Calculated properties

C<sub>2</sub>H<sub>4</sub>N<sub>2</sub>S<sub>2</sub> in #14 | rVV10 (remark: doubtful) | hole effective mass (harmonic mean over directions): 2.472 m0